At the GAM level, tetragonal CdPbSe2 [P4/nmm, tetragonal] (remark: doubtful) shows an ε∞ (isotropic average) of 13.72 and a static refractive index n(0) averaged over directions of 3.704.
According to r2SCAN meta-GGA, LiNa3I4 [I-42m] has an ε∞ (isotropic average) of 2.622, a static refractive index n(0) averaged over directions of 1.619 and an extraordinary minus ordinary refractive index of -0.002.